Simulation summary

Calculations on CeBi2O4Cl (P4/mmm) with r²SCAN+U yield a shortest Bi–O distance of 2.25 Å, a shortest Ce–O distance of 2.46 Å and a shortest Bi–Cl distance of 3.40 Å.

With r²SCAN+U, we obtain for Na2CeUCl8 (P2/m) a Ce spin moment magnitude (with SOC) of 0.98 Bohr magnetons, a U spin moment magnitude (with SOC) of 2.58 Bohr magnetons and a net spin moment with SOC of 3.89 μB per formula unit.

Calculations on Sc3TiSb4 (Cmmm) with r2SCAN yield a Sc 3d electron count per atom (filled states) of 1.8, a barycentre of the filled part of the Sc 3d band referenced to the Fermi energy of -2.40 eV, a Ti 3d electron count per atom (filled states) of 2.8, a barycentre of the filled part of the Ti 3d band referenced to the Fermi energy of -1.99 eV, a Sb 5s electron count per atom (filled states) of 1.6 and a barycentre of the filled part of the Sb 5s band referenced to the Fermi energy of -9.64 eV.

With r²SCAN+rVV10, we obtain for C₈H₁₀CuNS (R3) a mean atoms-in-molecules (AIM) basin volume for N of 8.9 Å3, a mean atoms-in-molecules (AIM) basin volume for H of 6.7 Å3, a mean atoms-in-molecules (AIM) basin volume for Cu of 15.9 Å3, a mean atoms-in-molecules (AIM) basin volume for C of 10.3 Å3 and a mean atoms-in-molecules (AIM) basin volume for S of 26.6 Å3.

Calculations on Ca₆MgIn₃ intermetallic (P2₁/m) with r2SCAN yield an electronic density of states at the Fermi level N(E_F) of 0.41 per eV per atom.

With r2SCAN, we obtain for Sc₃Co₄Al intermetallic (Pmmm) a net magnetization of 0.00 μ_B/atom.

Calculations on the rhodium tin boride Rh₆Sn₅B₂ (P6̄2m) with r2SCAN yield an incompressibility of 164 GPa.

Calculations on Sr₄PI₅ (C2/m) with r²SCAN+rVV10 yield a DOS effective mass m_d* of the conduction band of 1.3 m_e, a CB effective density of states at room temperature of 3.8e+19 cm⁻³, a gap to the next-higher conduction band of 0.32 eV, an effective mass of holes of 1.4 m_e, a hole DOS effective mass of 2.4 m_e and a valence-band effective DOS at room temperature of 9.1e+19 cm⁻³.

With r²SCAN+rVV10 shifted to the HSE06 gap, we obtain for C₁₇H₁₆O₄S₂ (C2/c) an E_onset (direct absorption, α = 1/μm) of 3.66 eV, a calculated onset energy in excess of the band gap E_g of 0.04 eV, an E_onset (direct absorption, α = 10/μm) of 3.87 eV, a direct absorption coefficient at 589 nm of 0.00 per μm and an ideal solar cell efficiency η (thickness L = 0.5 μm, direct absorption) of 0.7 %.

With r2SCAN, we obtain for Cs₅IO₆ (C2/m) an electron effective mass along [101] of 0.44 m_e, a m_e* at 2° from [101̄] of 0.47 m_e and an electron mass parallel to the b-axis of 0.54 m_e.

Calculations on Cs₂CuBr₃Cl (Immm) with r²SCAN+rVV10 yield an atomic volume of 32.8 A^3/atom.

With r²SCAN shifted to the HSE06 gap, we obtain for the cesium rubidium neptunium oxide Cs₂RbNp₃O₁₂ (R3̄m) an ordinary index n_o at 589 nm (E ⊥ c) of 2.23 and an index of refraction for c-polarized light (589 nm) of 2.01.

Calculations on C₆H₄Ag₂N₈ (Pna2₁) with r²SCAN+rVV10 yield an effective mass of electrons of 5.30 m_e.

Calculations on Mg₃NiPt₂In₃ intermetallic (P6̄2m) with r2SCAN yield an imaginary part of the dielectric constant due to interband transitions at 3 eV of 10 and an imaginary part of the dielectric constant due to interband transitions at 5 eV of 5.5.

Calculations on LiB₅O₇(OH)₂ (P2₁/c) with r2SCAN yield a formation energy from the elements of -2.33 eV per atom.

With r2SCAN, we obtain for YAg₃Al₂ intermetallic (Cmmm) a width of the hyperbolic frequency range of 0.00 eV and an avg. Im ε_inter for λ from 800 to 2500 nm of 23.